Computed values

Task: estimate the LAK on r2SCAN geometries result for an H atom (neighbours Zn at 1.71 Å (which has 4 O), Zn at 1.75 Å (3 O); nearest O at 2.42 and 2.52 Å) at interstitial H (charge 0; as H on metal; nearest metals Zn at 1.7 Å, Zn at 1.7 Å, Zn at 2.4 Å, Ga at 3.0 Å and Ga at 3.3 Å) in amorphous Ga-Zn mixed oxide with a molar Ga-to-Zn ratio of 1:5 (remark: a learned potential made the glass; this form is never the stable one in HSE06).
Answer: isotropic ¹H HFCC 553 MHz, principal hyperfine parameter Aii of ¹H (smallest in magnitude) 551 MHz, ¹H HFCC (intermediate-magnitude principal component) 552 MHz and largest-magnitude eigenvalue of the ¹H hyperfine matrix 556 MHz

Task: estimate the LAK on r2SCAN geometries result for an H atom (neighbours Ga at 1.57 Å (which has 3 O), Ga at 2.08 Å (4 O); nearest O at 2.53 and 2.67 Å) at an O vacancy holding one H (charge 0; as H on metal; the missing O was bonded to 3 Ga; nearest metals Ga at 1.7 Å, Ga at 2.2 Å, Ga at 2.4 Å, Ga at 3.1 Å and Zn at 3.5 Å) in amorphous Ga-Zn mixed oxide with a molar Ga-to-Zn ratio of 5:1 (remark: not checked against measurements; a learned potential made the glass; this form is never the stable one in HSE06).
Answer: isotropic ¹H HFCC 126 MHz, principal hyperfine parameter Aii of ¹H (smallest in magnitude) 121 MHz, ¹H HFCC (intermediate-magnitude principal component) 123 MHz and largest-magnitude eigenvalue of the ¹H hyperfine matrix 135 MHz

Q: What does r2SCAN meta-GGA give for an H atom (neighbours Zn at 1.63 Å (which has 3 O), Zn at 1.87 Å (4 O), In at 2.42 Å (5 O); nearest O at 2.20 and 2.65 Å) at interstitial H (charge 0; as H on metal; nearest metals Zn at 1.6 Å, Zn at 1.9 Å, In at 2.4 Å, Zn at 3.1 Å and Zn at 3.2 Å) in amorphous In-Zn mixed oxide with a molar In-to-Zn ratio of 1:1 (remark: a learned potential made the glass; the structure isn't a minimum in HSE06; this form is never the stable one in HSE06)?
A: The isotropic ¹H HFCC is 454 MHz, the principal hyperfine parameter Aii of ¹H (smallest in magnitude) is 453 MHz, the ¹H HFCC (intermediate-magnitude principal component) is 454 MHz and the largest-magnitude eigenvalue of the ¹H hyperfine matrix is 456 MHz.

Task: estimate the HSE06 on r2SCAN geometries result for an H atom (neighbours Zn at 1.77 Å (which has 3 O), In at 1.88 Å (4 O); nearest O at 2.80 and 2.83 Å) at an O vacancy holding one H (charge 0; as H on metal; the missing O was bonded to 1 In, 1 Ga and 1 Zn; nearest metals In at 1.7 Å, Zn at 2.2 Å, Zn at 3.2 Å, In at 3.4 Å and Ga at 3.4 Å) in low-density a-InGaZnO4 model with ρ = 4.75 g·cm⁻³ (remark: not checked against measurements; a learned potential made the glass; this form is never the stable one in HSE06).
Answer: isotropic ¹H HFCC 20.6 MHz, principal hyperfine parameter Aii of ¹H (smallest in magnitude) 18.8 MHz, ¹H HFCC (intermediate-magnitude principal component) 19.3 MHz and largest-magnitude eigenvalue of the ¹H hyperfine matrix 23.6 MHz

Task: estimate the r2SCAN meta-GGA result for an H atom (neighbours Zn at 1.79 Å (which has 3 O), In at 1.96 Å (4 O), In at 2.42 Å (5 O); nearest O at 2.84 and 2.85 Å) at an O vacancy holding two H (charge +1; as two H on metals; the missing O was bonded to 3 In and 1 Zn; nearest metals In at 2.0 Å, Zn at 2.1 Å, In at 2.3 Å, In at 2.5 Å and Zn at 3.6 Å) in amorphous In-Ga-Zn-O (In:Ga:Zn = 2:1:2) (remark: a learned potential made the glass; the structure isn't a minimum in HSE06; this form is never the stable one in HSE06).
Answer: isotropic ¹H HFCC 85.4 MHz, principal hyperfine parameter Aii of ¹H (smallest in magnitude) 83.1 MHz, ¹H HFCC (intermediate-magnitude principal component) 83.5 MHz and largest-magnitude eigenvalue of the ¹H hyperfine matrix 89.4 MHz

Q: What does HSE06 on r2SCAN geometries give for an H atom (neighbours Zn at 1.67 Å (which has 4 O), Zn at 1.74 Å (3 O); nearest O at 2.39 and 2.40 Å) with the most spin in its sphere at interstitial H (charge 0; as H on metal; nearest metals Zn at 1.7 Å, Zn at 1.7 Å, Zn at 2.4 Å, Zn at 2.5 Å and Zn at 2.9 Å) in amorphous In-Zn mixed oxide with a molar In-to-Zn ratio of 1:5 (remark: a learned potential made the glass; the structure isn't a minimum in HSE06; this form is never the stable one in HSE06)?
A: The isotropic ¹H HFCC is 773 MHz, the principal hyperfine parameter Aii of ¹H (smallest in magnitude) is 772 MHz, the ¹H HFCC (intermediate-magnitude principal component) is 773 MHz and the largest-magnitude eigenvalue of the ¹H hyperfine matrix is 774 MHz.

Q: What does HSE06 on r2SCAN geometries give for an H atom (neighbours Zn at 1.75 Å (which has 3 O), Zn at 1.89 Å (3 O); nearest O at 2.49 and 2.60 Å; H at 1.96 Å) with the most spin in its sphere at an O vacancy holding two H (charge +1; as two H on metals; the missing O was bonded to 4 Zn; nearest metals Zn at 1.8 Å, Zn at 1.9 Å, Zn at 1.9 Å, Zn at 2.1 Å and Ga at 3.5 Å) in amorphous In-Ga-Zn oxide (In:Ga:Zn = 5:1:6) (remark: a learned potential made the glass; the structure isn't a minimum in HSE06; this form is never the stable one in HSE06)?
A: The isotropic ¹H HFCC is 767 MHz, the principal hyperfine parameter Aii of ¹H (smallest in magnitude) is 764 MHz, the ¹H HFCC (intermediate-magnitude principal component) is 766 MHz and the largest-magnitude eigenvalue of the ¹H hyperfine matrix is 771 MHz.

Task: estimate the HSE06 on r2SCAN geometries result for an H atom (neighbours Ga at 1.58 Å (which has 3 O), Ga at 1.73 Å (5 O); nearest O at 2.46 and 2.48 Å) at an O vacancy holding one H (charge 0; as H on metal; the missing O was bonded to 3 Ga; nearest metals Ga at 2.2 Å, Ga at 2.4 Å, Ga at 2.6 Å, Ga at 3.1 Å and Ga at 3.3 Å) in Ga2O3 (amorphous) (remark: not checked against measurements; a learned potential made the glass; this form is never the stable one in HSE06).
Answer: isotropic ¹H HFCC 9.3 MHz, principal hyperfine parameter Aii of ¹H (smallest in magnitude) 8.0 MHz, ¹H HFCC (intermediate-magnitude principal component) 8.8 MHz and largest-magnitude eigenvalue of the ¹H hyperfine matrix 11.1 MHz

Task: estimate the LAK on r2SCAN geometries result for an H atom (neighbours Zn at 1.66 Å (which has 3 O), Zn at 1.68 Å (3 O); nearest O at 2.45 and 2.49 Å) at an O vacancy holding one H (charge 0; as H on metal; the missing O was bonded to 1 Ga and 3 Zn; nearest metals Zn at 2.0 Å, Zn at 2.0 Å, Ga at 2.0 Å, Zn at 2.1 Å and Zn at 3.6 Å) in amorphous Ga-Zn mixed oxide with a molar Ga-to-Zn ratio of 1:1 (remark: not checked against measurements; a learned potential made the glass; this form is never the stable one in HSE06).
Answer: isotropic ¹H HFCC 2.6 MHz, principal hyperfine parameter Aii of ¹H (smallest in magnitude) 1.5 MHz, ¹H HFCC (intermediate-magnitude principal component) 1.8 MHz and largest-magnitude eigenvalue of the ¹H hyperfine matrix 4.5 MHz

Task: estimate the r2SCAN meta-GGA result for an H that isn't a hydroxyl's at interstitial H (charge 0; with a neutral H atom or a hole on O) in amorphous In-Zn oxide (In:Zn = 1:3) (remark: a learned potential made the glass; such forms are almost never the stable ones; some sites aren't minima in HSE06; most sites ionize in HSE06).
Answer: ¹H isotropic hyperfine coupling a_iso averaged over 11 sites 745 MHz, lowest of 11 site values of the isotropic ¹H hyperfine parameter 311 MHz, isotropic part of the ¹H hyperfine tensor (highest value among 11 sites) 1071 MHz and 1σ scatter of the ¹H Fermi contact coupling over 11 sites 186 MHz

Q: What does HSE06 on r2SCAN geometries give for an H atom (neighbours Zn at 1.57 Å (which has 3 O), In at 1.95 Å (4 O); nearest O at 2.34 and 2.54 Å) at an O vacancy holding one H (charge 0; as H on metal; the missing O was bonded to 2 In and 2 Zn; nearest metals In at 1.9 Å, In at 2.2 Å, Zn at 2.3 Å, Zn at 2.5 Å and In at 3.5 Å) in amorphous In-Ga-Zn-O (In:Ga:Zn = 1:1:4) (remark: not checked against measurements; a learned potential made the glass; it may ionize in a larger cell; this form is never the stable one in HSE06)?
A: The isotropic ¹H HFCC is 5 MHz, the principal hyperfine parameter Aii of ¹H (smallest in magnitude) is 3.5 MHz, the ¹H HFCC (intermediate-magnitude principal component) is 4.2 MHz and the largest-magnitude eigenvalue of the ¹H hyperfine matrix is 7.4 MHz.

Task: estimate the r2SCAN meta-GGA result for an H atom (neighbours Zn at 1.70 Å (which has 4 O), In at 1.96 Å (4 O); nearest O at 2.17 and 2.39 Å) at interstitial H (charge 0; as H on metal; nearest metals Zn at 1.7 Å, In at 2.0 Å, Zn at 2.3 Å, In at 2.8 Å and In at 2.9 Å) in amorphous In-Zn mixed oxide with a molar In-to-Zn ratio of 1:2 (remark: a learned potential made the glass; the structure isn't a minimum in HSE06; this form is never the stable one in HSE06).
Answer: isotropic ¹H HFCC 575 MHz, principal hyperfine parameter Aii of ¹H (smallest in magnitude) 573 MHz, ¹H HFCC (intermediate-magnitude principal component) 574 MHz and largest-magnitude eigenvalue of the ¹H hyperfine matrix 578 MHz